Calculated properties

## CoPS [Pca21]
DFT-r2SCAN results
piezoelectric stress coefficient e_33 maximized over crystal orientation: 0.13 C/m2
effective d_33 along the optimum direction: 0.4 pC/N
highest piezoelectric d constant for shear deformation: 0.8 pC/N
hydrostatic piezoelectric strain coefficient (magnitude): 0.1 pC/N
largest longitudinal piezoelectric voltage constant: 2.4 mV m/N
(k_t²)_max: 0.0 %

## magnesium orthotellurate (Mg₃TeO₆) [R3]
DFT-r2SCAN results
piezoelectric stress coefficient e_33 maximized over crystal orientation: 0.46 C/m2
effective d_33 along the optimum direction: 2.0 pC/N
highest piezoelectric d constant for shear deformation: 3.8 pC/N
hydrostatic piezoelectric strain coefficient (magnitude): 1.1 pC/N
largest longitudinal piezoelectric voltage constant: 24.1 mV m/N
(k_t²)_max: 0.9 %

## TaRhNiO₆ [P4₂nm]
r2SCAN+U and HSE06 results
piezoelectric stress coefficient e_33 maximized over crystal orientation: 0.60 C/m2
effective d_33 along the optimum direction: 5.7 pC/N
highest piezoelectric d constant for shear deformation: 8.4 pC/N
hydrostatic piezoelectric strain coefficient (magnitude): 4.2 pC/N
largest longitudinal piezoelectric voltage constant: 15.2 mV m/N
(k_t²)_max: 0.3 %

## K3SbSe4 [R3c]
r2SCAN+rVV10 and r2SCAN results
piezoelectric stress coefficient e_33 maximized over crystal orientation: 0.43 C/m2
(k_t²)_max: 11.0 %
maximum e_31,f: 0.64 C/m2

## CuY₃SiS₇ [P6₃]
DFT-r2SCAN results
piezoelectric stress coefficient e_33 maximized over crystal orientation: 1.52 C/m2
effective d_33 along the optimum direction: 30.7 pC/N
highest piezoelectric d constant for shear deformation: 34.2 pC/N
hydrostatic piezoelectric strain coefficient (magnitude): 7.0 pC/N
largest longitudinal piezoelectric voltage constant: 149 mV m/N
(k_t²)_max: 14.3 %

## ordered Ga₀.₂Al₀.₈P [Imm2]
DFT-r2SCAN results
piezoelectric stress coefficient e_33 maximized over crystal orientation: 0.03 C/m2
effective d_33 along the optimum direction: 0.2 pC/N
highest piezoelectric d constant for shear deformation: 0.4 pC/N
hydrostatic piezoelectric strain coefficient (magnitude): 0.0 pC/N
largest longitudinal piezoelectric voltage constant: 2.4 mV m/N
(k_t²)_max: 0.0 %

## Ga₃O₇As [R3m]
DFT-r2SCAN results
piezoelectric stress coefficient e_33 maximized over crystal orientation: 0.73 C/m2
effective d_33 along the optimum direction: 3.9 pC/N
highest piezoelectric d constant for shear deformation: 7.4 pC/N
hydrostatic piezoelectric strain coefficient (magnitude): 2.7 pC/N
largest longitudinal piezoelectric voltage constant: 42.2 mV m/N
(k_t²)_max: 2.5 %

## Ca3Fe2TiO8 [P21]
r2SCAN+U and HSE06 results
piezoelectric stress coefficient e_33 maximized over crystal orientation: 0.35 C/m2
effective d_33 along the optimum direction: 2.9 pC/N
highest piezoelectric d constant for shear deformation: 4.1 pC/N
hydrostatic piezoelectric strain coefficient (magnitude): 0.7 pC/N
largest longitudinal piezoelectric voltage constant: 11.1 mV m/N
(k_t²)_max: 0.2 %

## RhMg₂BiO₆ [R3]
DFT-r2SCAN results
piezoelectric stress coefficient e_33 maximized over crystal orientation: 0.43 C/m2
effective d_33 along the optimum direction: 1.6 pC/N
highest piezoelectric d constant for shear deformation: 2.6 pC/N
hydrostatic piezoelectric strain coefficient (magnitude): 2.6 pC/N
largest longitudinal piezoelectric voltage constant: 10.0 mV m/N
(k_t²)_max: 0.4 %

## TaCsB₂O₆ [Pmn2₁]
DFT-r2SCAN results
piezoelectric stress coefficient e_33 maximized over crystal orientation: 0.64 C/m2
largest longitudinal piezoelectric voltage constant: 102 mV m/N
maximum e_31,f: 1.05 C/m2
highest piezoelectric harvester figure of merit: 10.9 GPa

## Li₃VO₄·8H₂O [P1]
r2SCAN+rVV10 and r2SCAN results
piezoelectric stress coefficient e_33 maximized over crystal orientation: 0.26 C/m2
effective d_33 along the optimum direction: 6.4 pC/N
highest piezoelectric d constant for shear deformation: 9.2 pC/N
hydrostatic piezoelectric strain coefficient (magnitude): 3.5 pC/N
largest longitudinal piezoelectric voltage constant: 138 mV m/N
(k_t²)_max: 2.4 %

## CaP [P-62m]
DFT-r2SCAN results
piezoelectric stress coefficient e_33 maximized over crystal orientation: 0.09 C/m2
effective d_33 along the optimum direction: 1.4 pC/N
highest piezoelectric d constant for shear deformation: 2.8 pC/N
hydrostatic piezoelectric strain coefficient (magnitude): 0.0 pC/N
largest longitudinal piezoelectric voltage constant: 15.6 mV m/N
(k_t²)_max: 0.1 %

## Cr3B7O13Br [F-43c]
r2SCAN+U and HSE06 results
piezoelectric stress coefficient e_33 maximized over crystal orientation: 0.58 C/m2
effective d_33 along the optimum direction: 3.1 pC/N
highest piezoelectric d constant for shear deformation: 5.4 pC/N
hydrostatic piezoelectric strain coefficient (magnitude): 0.0 pC/N
largest longitudinal piezoelectric voltage constant: 36.7 mV m/N
(k_t²)_max: 1.4 %

## Hg₂GeSe₄ [I4̄]
r2SCAN+rVV10 and r2SCAN results
piezoelectric stress coefficient e_33 maximized over crystal orientation: 0.42 C/m2
effective d_33 along the optimum direction: 9.3 pC/N
highest piezoelectric d constant for shear deformation: 17.9 pC/N
hydrostatic piezoelectric strain coefficient (magnitude): 0.0 pC/N
largest longitudinal piezoelectric voltage constant: 59.2 mV m/N
(k_t²)_max: 1.6 %

## Ga₂ZnSe₂S₂ [C2]
DFT-r2SCAN results
piezoelectric stress coefficient e_33 maximized over crystal orientation: 0.14 C/m2
effective d_33 along the optimum direction: 1.6 pC/N
highest piezoelectric d constant for shear deformation: 2.8 pC/N
hydrostatic piezoelectric strain coefficient (magnitude): 0.2 pC/N
largest longitudinal piezoelectric voltage constant: 20.0 mV m/N
(k_t²)_max: 0.2 %

## SnIn₂ZnP₄ [I4̄2m]
DFT-r2SCAN results
piezoelectric stress coefficient e_33 maximized over crystal orientation: 0.01 C/m2
effective d_33 along the optimum direction: 0.1 pC/N
highest piezoelectric d constant for shear deformation: 0.3 pC/N
hydrostatic piezoelectric strain coefficient (magnitude): 0.0 pC/N
largest longitudinal piezoelectric voltage constant: 1.0 mV m/N
(k_t²)_max: 0.0 %